Calculated properties

* amorphous SiO<sub>2</sub> with 4.1 OH/nm², reaction [CH2O3S]H* + RuO4 → [CH2O3S]ORuO2(OH)* at a full inhibitor layer of methanesulfonic acid (bound by MeSO3H + OH* → CH3SO3* + H2O; 3.4 per nm²), less one molecule per cell,, 1.45 nm² cell: r2SCAN+rVV10 (remark: not checked against measurements; an unconfirmed saddle; one patch of a glass that a learned potential made; the slab has a lower form) transition-state energy (relative to the separated reactants) 0.85 eV, activation barrier (from the adsorbed state) 1.47 eV
* clean (0001) facet of Ru, reaction Ti(NMe2)4 → Ti(NMe2)3* + NMe2* (Ti(NMe2)4 = tetrakis(dimethylamido)titanium), 1.01 nm² cell: r2SCAN+rVV10 (remark: this method missed its lab check on barriers) transition-state energy (relative to the separated reactants) -2.99 eV